With PBEsol, we obtain for LiCa2Si2 in C2/m (compare: mixture) a PBEsol band gap of 0.00 eV. With r2SCAN, we obtain for BaCaTe4 in P4/nbm a density of 5.38 g cm⁻³, an energy relative to competing phases of 34 meV/atom and an atomization energy per atom of 3.52 eV/atom. With r²SCAN+rVV10, we obtain for the (111) surface of C11H15BF2 in P-1 a surface energy γ of 0.12 J m⁻². With r2SCAN, we obtain for AgPF6 in Fm-3m a bulk modulus B0 of 31 GPa. Calculations on Mg2CdO3 in P-3m1 with AFQMC on cohesion (against r²SCAN) yield a cohesive energy correction ΔE_coh from AFQMC of -0.07 eV/atom. Calculations on GaCr3S6 in I41/amd with r2SCAN yield an E_form of -1.00 eV/atom. Calculations on Mg5O(OH)8 in P-3m1 with HSE06 yield a calculated smallest direct gap of 5.83 eV. Calculations on LiSrAs in Pnma with r2SCAN yield an E_form of -1.21 eV/atom. Calculations on La4Ir6O19 in I23 with r2SCAN yield an E_form of -1.90 eV/atom. With r2SCAN, we obtain for YTaGe in P4/nmm a volume per atom of 21.1 Å³/atom. Calculations on the (511) surface of RhAl2 in Fd-3m with r2SCAN yield a surface energy γ of 1.82 J m⁻². Calculations on YV6Sn6 in P6/mmm with r²SCAN+rVV10 yield a shear modulus of elasticity of 91.5 GPa and a tensile modulus of 223 GPa. Calculations on β-silicon nitride with diffusion Monte Carlo on cohesion (with LDA's fixed nodes) yield a cohesive energy E_coh from diffusion quantum Monte Carlo of 6.12 eV/atom. In the lab, Si3N4 (hexagonal) shows a cohesive energy of 5.93 eV per atom (atomization energy from thermochemical data at 298 K). Calculations on NaAgGa2O4 in P-3m1 with HSE06 yield a calculated smallest direct gap of 4.08 eV and a calculated Eg (with SOC) of 2.83 eV. Calculations on the (01-12) surface of Li6MgGa2 in R-3m with r2SCAN yield a vacuum work function of 3.31 eV. Calculations on SrReO4 in I41/a with r²SCAN+DMFT at 600 K yield a relative DMFT spectral weight of the magnetic ions at the poorer gap edge (taken as 0 for no gap or a gap set by a wide band) of 60 %.